Calculated properties

Calculations on the P-Mg pair (P_Si–Mg_Si) in α-quartz SiO2 (charge 0, spin 1/2, about C1 symmetry, nucleus: O with 1 Si at 1.58 Å and 1 Mg at 1.86 Å, 2.81 Å from the atom with the most spin) with HSE06 (remark: HSE06, which gave the structure, may spread the hole too far) yield a Fermi contact hyperfine coupling a_iso of ¹⁷O of -18.6 MHz, an electron–nuclear dipolar coupling constant T for ¹⁷O (A∥ = A_iso + 2T) of -22.4 MHz, a ¹⁷O NQCC of 2.64 MHz, a nuclear quadrupole coupling asymmetry η of 0.84, a site spin magnetisation (Voronoi-cell integration) of 0.137 electrons and a s-orbital spin population in the atom's PAW sphere of 0.003 electrons. With DD-PBE0 on HSE06 geometries, we obtain for a Hf interstitial (Hf_i) in monoclinic HfO2 (P2_1/c, no. 14) (charge +3, spin 1/2, about C1 symmetry, nucleus: O with 3 Hf at 2.00 to 2.08 Å, 3.98 Å from the atom with the most spin) a Fermi contact hyperfine coupling a_iso of ¹⁷O of -1.03 MHz, an electron–nuclear dipolar coupling constant T for ¹⁷O (A∥ = A_iso + 2T) of -2.75 MHz, a ¹⁷O NQCC of -1.26 MHz and a site spin magnetisation (Voronoi-cell integration) of 0.019 electrons.